Simulation summary

ordered CdSe₀.₂S₀.₈ [No. 160] was studied in HSE06+D3, where its volume per atom equals 25.1 Å^3/atom.
Measurements on La2Zr2O7 (pyrochlore, Fd-3m) find a density of 6 g/cm³ (theoretical density from XRD lattice parameter, X-ray diffraction). lanthanum zirconate (La₂Zr₂O₇) [No. 36] was studied in r2SCAN meta-GGA, where its crystallographic density Dx equals 5.83 g/cm^3, its signed distance to the hull of all other phases (positive above) equals 70 meV atom⁻¹ and its E_coh equals 7.28 eV per atom.
SrCa2Sb2 [P-3m1] was studied in the RPA on formation and cohesion (on r²SCAN's orbitals), where its cohesive energy E_coh from ACFDT-RPA equals 3.20 eV per atom and its RPA formation energy equals -1.18 eV per atom.
ZrMnAl [No. 38] was studied in r2SCAN meta-GGA (remark: the magnetic order is undecided), where its maximum atomic magnetic moment μ_max equals 3.46 μB, its saturation magnetization equals 0.26 T, its absolute spin polarisation at the Fermi level equals 1 % and its E(lowest non-FM order) − E(FM) equals -11 meV per magnetic atom.
yttrium borate (YBO₃) [No. 63] was studied in HSE06 hybrid DFT, where its formation energy equals -3.27 eV per atom.
Within r²SCAN+U+rVV10, Mn₄SiO₄(TeO₃)Cl₂ [No. 11] is found to have a net magnetic moment μ of 0.00 μB/atom.
Zr3SnO8 [P-43m] was studied in r2SCAN meta-GGA, where its crystallographic density Dx equals 6.41 g/cm^3, its signed distance to the hull of all other phases (positive above) equals 48 meV atom⁻¹ and its E_coh equals 6.81 eV per atom.
Within r2SCAN meta-GGA, a (131)-oriented ZrTa₂C₂ surface [No. 15] is found to have a surface energy γ of 2.14 J m⁻².
Within r²SCAN+rVV10, MgGa₂Se₂S₂ [No. 166] is found to have a crystallographic density Dx of 4.07 g/cm^3, a signed distance to the hull of all other phases (positive above) of -12 meV atom⁻¹ and an E_coh of 3.82 eV per atom.
Mn₄Al₅ [No. 164] (no spin) was studied in r2SCAN meta-GGA, where its volume per atom equals 12.4 Å^3/atom.
ScHf4TaGe4 [P4/m] was studied in r2SCAN meta-GGA, where its net magnetic moment μ equals 0.07 μB/atom.
Within r²SCAN+rVV10, Nb₂Mn₃Os [No. 194] is found to have a crystallographic density Dx of 10.35 g/cm^3, a signed distance to the hull of all other phases (positive above) of -19 meV atom⁻¹, an E_coh of 5.56 eV per atom and an electronic DOS g(EF) of 0.79 per eV per atom.